β-N$_4$Si$_3$, vacancy-C pair (V$_{N}$–C$_{Si}$), Cs geometry, charge q = +3 | RPBE at r2SCAN's lattice | mean distance from C to 3 N neighbours (for the defect's C): 1.394 Å